formula  symmetry  case  theory  remark  defect formation enthalpy ΔH_f [eV]
monoclinic HfSnGe2O8  #12  neutral V_O center (next to 2 Ge and 1 Sn), 36-atom supercell, referenced to the pure elements  MS1  doubtful: it includes the strain energy of another functional's geometry  3.92